## C6CsGe3Se6Ta12 (P-62m)
r2SCAN results
net magnetic moment μ: 0.00 μ_B/atom